Computed values

Within PET-OMat-S (machine-learned potential), Ga2SbP (space group P-4m2) is found to have a bulk modulus B$_0$ of 56 GPa.
Within GFN1-xTB (tight binding), NbMoSSe3 (space group P3m1) is found to have a DOS near E$_F$ (about ±0.4 eV) of 0.562 states/eV per atom.
Within PBEsol, the (010) surface plane of magnesium tin oxide MgSnO$_2$ (space group P2$_1$/m, #11) (5.3 Å film) is found to have an average nearest-neighbour interatomic distance of 2.014 Å, a film thickness measured between the outermost atomic centers of 3.645 Å and a minimum interatomic distance of 1.967 Å.
Within LDA, P substituting for Se (site 5 of 5) in Pt3SSe5 (space group Cm) (1 in 15) (remark: doubtful: it includes the strain energy of another functional's geometry) is found to have a substitutional energy of 0.00 eV.
Within PBEsol, the (010) surface plane of AlBN$_2$ (space group Cm, #8) (4.1 Å film) is found to have a specific surface energy of 2.07 J m⁻².
Within PBE, the gallium aluminum phosphide GaAlP$_2$ (space group P-4m2, #115) is found to have a mean atomic volume of 20.9 A^3/atom.
The (001) surface of Ge2Si3 (space group C2/m) (10.6 Å film, hydrogen-capped) was studied in LDA (remark: doubtful: it includes the strain energy of another functional's geometry), where its γ (relative to bulk and molecular H$_2$) equals 0.090 J m⁻².
Within MACE-MPA-0+D3(BJ) (machine-learned potential), Bi3Sb3Se2STe6 (space group Cm) is found to have an isotropic shear modulus μ (Hill approximation) of 18.34 GPa, an E$_{Hill}$ of 46.85 GPa, a highest Γ-point phonon frequency of the simulation cell of 187.7 cm⁻¹ and an energy relative to the composition-weighted average of BiSbSeTe$_2$ and BiSbSTe$_2$ in their R3m forms of 1.897 meV per atom.
Ir$_2$RhCo$_9$ intermetallic (space group P-62m, #189) was studied in revPBE (remark: doubtful: it includes the strain energy of another functional's geometry), where its energy relative to the composition-weighted average of IrCo$_3$ and RhCo$_3$ in their P-6m2 forms equals -2.402 meV per atom.
Within PET-MAD-S 1.6 (machine-learned potential), K$_4$PtPd intermetallic (space group R-3m, #166) is found to have a bulk modulus B$_0$ of 17 GPa.
Within optB86b-vdW, the (111) surface plane of MnCo$_3$ intermetallic (space group Pm-3m, #221) (5.9 Å film) (remark: doubtful) is found to have a DOS near E$_F$ (about ±0.2 eV) of 1.759 states/eV per atom.
Within optB88-vdW, the (010) surface plane of Ga$_3$AlAs$_2$P$_2$ (space group Cm, #8) (5.9 Å film) is found to have an electron affinity χ of 5.05 eV.
Within PBE, a thin film exposing the (10-10) face of Fe$_2$Ni intermetallic (about 10 Å thick ({211} on the underlying cubic axes), with Ru for the outermost Fe) is found to have an average nearest-neighbour interatomic distance of 2.442 Å, an out-of-plane distance between the outermost atoms of 9.118 Å and a nearest-neighbour distance from a substitution site to the rest of the slab of 2.451 Å.
Within PET-OMAD-S (machine-learned potential), a neutral Au antisite on the Ag site in AuAg intermetallic (space group P-6m2, #187) (36-atom cell, Ag-rich) is found to have a defect formation enthalpy ΔH$_f$ of 0.07 eV.
A neutral H vacancy (next to 1 Ca, 1 H and 2 Mg) in CaMg3H8 (space group Immm) (24-atom cell) was studied in PBEsol, where its total spin moment per cell equals 1 Bohr magnetons and its largest atomic spin magnetic moment equals 0.071 Bohr magnetons.
Within revPBE, the (010) surface of TiRuO4 (space group Cmmm) (6.7 Å film) is found to have a magnetization M of 0.29 Bohr magnetons per atom.
Within LDA, the (10-10) surface plane of NiFe intermetallic (space group R-3m, #166) (3.6 Å film) is found to have a magnetization M of 1.77 Bohr magnetons per atom.
The (001) surface of α-MoSi2 (space group I4/mmm) (3.9 Å film) was studied in PBE (remark: doubtful: it includes the strain energy of another functional's geometry), where its specific surface energy equals 2.30 J m⁻².
Within WC, the (0001) surface of MnCo2 (space group P-3m1) (17.6 Å film) (remark: doubtful) is found to have a calculated E$_{gap}$ of 0.00 eV.
Within PBEsol, a thin film exposing the (001) face of Fe (about 13 Å thick, with Mo for the outermost Fe) is found to have a magnetization M of 1.63 Bohr magnetons per atom.
Within PBE, a nanosheet of PbSiCTe (remark: doubtful) is found to have a VBM depth below vacuum of 4.25 eV.
TiGeN2O (space group Cc) was studied in MACE-MPA-0 (machine-learned potential), where its isotropic shear modulus μ (Hill approximation) equals 32.39 GPa, its E$_{Hill}$ equals 82.22 GPa, its highest Γ-point phonon frequency of the simulation cell equals 690.2 cm⁻¹, its energy relative to the composition-weighted average of Ti$_2$N$_2$O and Ge$_2$N$_2$O in their Cmc21 forms equals 48.95 meV per atom, its ν$_H$ equals 0.269 and its longitudinal wave velocity of the polycrystalline aggregate equals 5.456 km s⁻¹.
The (100) surface plane of cobalt nickel silicide CoNiSi$_2$ (space group P2$_1$, #4) (4.4 Å film) was studied in PBE, where its DOS near E$_F$ (about ±0.2 eV) equals 0.622 states/eV per atom.
Within PBEsol, the (001) surface plane of palladium nickel silicide PdNiSi$_2$ (space group P2$_1$/m, #11) (11.7 Å film) is found to have an average nearest-neighbour interatomic distance of 2.306 Å, a film thickness measured between the outermost atomic centers of 10.44 Å and a minimum interatomic distance of 2.260 Å.